First-principles data

DFT (PBEsol) run on Na3YP2O8 (space group C2/m) (remark: doubtful) finished: hole effective mass mh* harmonically averaged over directions = 3.659 m0
r2SCAN+D4 run on K3H2F (space group I4/mmm) finished: static relative permittivity = 6.5
r2SCAN meta-GGA run on Ir4P4Te3S (space group R3), biaxial ε∥ = -3%, (0001) plane (remark: without LO-TO splitting) finished: highest phonon wavenumber at q = 0 (without LO–TO splitting) = 426 cm-1
HISS run on AlB2-type CrB2, applied [1-100]–[11-20] shear of +0.75% (remark: without LO-TO splitting) finished: highest phonon wavenumber at q = 0 (without LO–TO splitting) = 951 cm-1
PBE0 run on GaSb-I, applied [001]–[110] shear of +3.6% finished: calculated min. direct gap = 1.303 eV, strain energy = 5.372 meV atom⁻¹, shear stress = 1.679 GPa; vs experiment: unstrained GaSb (sphalerite, F-43m): band gap = 0.72 eV (at Γ)
r2SCAN meta-GGA run on Ga3AlAs4 (space group P3m1) finished: calculated VBM–CBM gap = 1.10 eV; vs experiment: Ga0.75Al0.25As (alloy, F-43m): band gap = 1.81 eV (film, 300 K, direct, reflectivity)
HSE06 hybrid DFT run on MgCuZnCdSe4 (space group I-4) finished: V/N = 24.7 Å3/atom
DFT-LDA run on BaInBi (space group P3m1) finished: hole effective mass mh* harmonically averaged over directions = 0.235 m0
HSE06 hybrid DFT run on Hf2GeN4 (space group I-42d) finished: V/N = 12.7 Å3/atom
DFT (PBEsol) run on BaZnBiH (space group P3m1) finished: Debye characteristic temperature from elastic data = 231.1 K
PBEsol+DMFT run on AlCo2Ni (space group P4/mmm) finished: long-time d-shell moment in the paramagnet (maximum over sites) = 0.722 Bohr magnetons, maximum instantaneous local moment of a d shell = 1.541 Bohr magnetons, mass enhancement m*/m = 2.110
r2SCAN meta-GGA run on MoIrGe (space group Imma) finished: V/N = 14.9 Å3/atom
DFT (PBEsol) run on PdGa (space group P213) finished: VRH shear modulus G = 62.09 GPa, E_VRH = 164.6 GPa, C11 = 238.2 GPa, C12 = 116.3 GPa, C44 = 62.83 GPa, VRH Poisson's ratio = 0.325
HSE06 hybrid DFT run on La3P2Se (space group Immm) finished: V/N = 27.7 Å3/atom
DFT (PBEsol) run on RbKZnO2 (space group I4mm) finished: mean clamped-ion dielectric constant = 2.953, direction-averaged n(0) = 1.718, birefringence Δn (ne − no) = 0.121
r2SCAN meta-GGA run on MnZn3O4 (space group P-43m) finished: total magnetic moment per atom = 0.62 μ_B/atom